Calculated properties

Formula & Case & Functional & Remark & Maximal single-atom displacement in the host sheet [Å] & net spin magnetisation [Bohr magnetons] \\
\hline
one O2 molecule on free-standing graphene with a divacancy & in its physisorption well & r2SCAN+rVV10 & the molecule can also react with the sheet & 0.01 & 2 \\